LDA predicts that a (100)-oriented film of AgPt2Zn2 (thickness: approx. 7 Å, indexing: ordered cell, substitution: Ni for outermost Pt) has a density of states within about 0.2 eV of the Fermi level of 0.432 states/eV per atom.
GGA-PBEsol predicts that a (100)-oriented tetragonal Ag4Al5 surface (space group #139) (t_film = 12.8 Å) has a density of states within about 0.2 eV of the Fermi level of 0.342 states/eV per atom.
HSE gives the (10-10) surface of La3ZnIn2 (space group P-3m1) (14.1 Å film) a density of states within about 0.2 eV of the Fermi level of 0.686 states/eV per atom.
HSE predicts that a (100)-oriented tetragonal Ag2CuMg surface (space group #139) (t_film = 10.0 Å) has a density of states within about 0.2 eV of the Fermi level of 0.292 states/eV per atom.
HSEsol gives a (11-20)-oriented ε-Fe2N-type ditungsten carbide surface (t_film = 5.2 Å) a density of states within about 0.2 eV of the Fermi level of 0.298 states/eV per atom.
HSE12s gives a (001)-oriented monoclinic CuGa5Pd6 surface (space group #10) (t_film = 18.4 Å) a density of states within about 0.2 eV of the Fermi level of 0.288 states/eV per atom.
r2SCAN+rVV10 predicts that a (010)-oriented orthorhombic CoNiSi2Ti2 surface (space group #26) (t_film = 20.7 Å) has a density of states within about 0.2 eV of the Fermi level of 0.739 states/eV per atom.
GGA-PBEsol gives the (100) surface of IrZn8 (space group I4/mmm) (16.3 Å film) a density of states within about 0.2 eV of the Fermi level of 0.332 states/eV per atom.
HSE03 predicts that a (100)-oriented film of AsLaPdRhSb (with a thickness of about 9 Å, orientation given in the ordered crystal's own axes) has a density of states within about 0.2 eV of the Fermi level of 0.468 states/eV per atom.
AM05 gives a (111)-oriented film of NbW (thickness ≈ 7 Å, Ta substituted for the outermost Nb) a density of states within about 0.2 eV of the Fermi level of 1.224 states/eV per atom.
r²SCAN gives the (001) surface of Ta4NbC5 (space group I4/m) (8.9 Å film) (remark: doubtful) a density of states within about 0.2 eV of the Fermi level of 0.265 states/eV per atom.
HISS gives a (001)-oriented film of Al3Ga2Zr (thickness: approx. 12 Å, indexing: ordered cell, substitution: Zn for outermost Al) a density of states within about 0.2 eV of the Fermi level of 0.274 states/eV per atom.
HISS predicts that a (010)-oriented orthorhombic Sc6SiZn5 surface (space group #65) (t_film = 21.0 Å) has a density of states within about 0.2 eV of the Fermi level of 0.592 states/eV per atom.
HSE predicts that a (110)-oriented tetragonal CuHfSc2 surface (space group #123) (t_film = 4.4 Å) has a density of states within about 0.2 eV of the Fermi level of 0.857 states/eV per atom.
GGA-PBEsol gives a (110)-oriented tetragonal MoTa4W5 surface (space group #123) (t_film = 9.0 Å) a density of states within about 0.2 eV of the Fermi level of 0.705 states/eV per atom.
WC predicts that a (100)-oriented monoclinic Au2Pd5Zn2 surface (space group #12) (t_film = 11.2 Å) has a density of states within about 0.2 eV of the Fermi level of 0.540 states/eV per atom.
r²SCAN predicts that the (110) surface of RuIr8 (space group I4/mmm) (11.5 Å film) has a density of states within about 0.2 eV of the Fermi level of 0.955 states/eV per atom.
LDA gives the (0001) surface of Co3Al4 (space group R-3m) (19.2 Å film) a density of states within about 0.2 eV of the Fermi level of 0.671 states/eV per atom.
LDA predicts that rhombohedral MgPd2Sr (space group #166) has a density of states within about 0.2 eV of the Fermi level of 0.408 states/eV per atom and a mean Fermi velocity of 5.923 10⁵ m/s.
HSE predicts that a (110)-oriented tetragonal Al5NiPt2Ru2 surface (space group #123) (t_film = 4.3 Å) (remark: doubtful) has a density of states within about 0.2 eV of the Fermi level of 0.430 states/eV per atom.
HSE03 predicts that a (100)-oriented orthorhombic Ge2NiRuTi2 surface (space group #31) (t_film = 3.8 Å) has a density of states within about 0.2 eV of the Fermi level of 0.499 states/eV per atom.
r²SCAN predicts that a (110)-oriented tetragonal Nb8Rh surface (space group #139) (t_film = 20.5 Å) has a density of states within about 0.2 eV of the Fermi level of 0.883 states/eV per atom.
optB88-vdW gives a (100)-oriented tetragonal GaIn2Mg5 surface (space group #139) (t_film = 4.5 Å) a density of states within about 0.2 eV of the Fermi level of 0.524 states/eV per atom.
HSE predicts that the (010) surface of VRh2 (space group Pnma) (8.1 Å film) has a density of states within about 0.2 eV of the Fermi level of 0.609 states/eV per atom.
WC predicts that the (110) surface of Rh2Cu5 (space group C2/c) (8.3 Å film) has a density of states within about 0.2 eV of the Fermi level of 1.152 states/eV per atom.
HSE gives tetragonal InPu (space group #123) a density of states within about 0.2 eV of the Fermi level of 0.602 states/eV per atom, a spin polarisation near the Fermi level of 49.29 % and a largest spin moment on one atom of 5.252 μB.
HSE gives a (001) film of MnGaSn (about 12 Å thick) a density of states within about 0.2 eV of the Fermi level of 0.340 states/eV per atom, a spin polarisation near the Fermi level of -28.03 % and a largest spin moment on one atom of 3.802 μB.
GGA-PBEsol predicts that the (11-20) surface of AgAuCuSn (space group P3m1) (4.2 Å film) (remark: doubtful) has a density of states within about 0.2 eV of the Fermi level of 0.350 states/eV per atom.
HSE12s predicts that a (110)-oriented monoclinic AlAu6Pd2 surface (space group #12) (t_film = 8.7 Å) has a density of states within about 0.2 eV of the Fermi level of 0.328 states/eV per atom.
GGA-PBEsol gives a (101)-oriented tetragonal Bi2Fe surface (space group #140) (t_film = 8.7 Å) a density of states within about 0.2 eV of the Fermi level of 0.953 states/eV per atom and a spin polarisation near the Fermi level of -51.67 %.
r²SCAN predicts that a (110)-oriented film of HfInPd2 (thickness ≈ 10 Å, Sn substituted for the outermost In) has a density of states within about 0.2 eV of the Fermi level of 0.486 states/eV per atom.
GGA-PBEsol gives a (111)-oriented cubic CaTl3 surface (space group #221) (t_film = 16.5 Å) (remark: doubtful) a density of states within about 0.2 eV of the Fermi level of 0.629 states/eV per atom.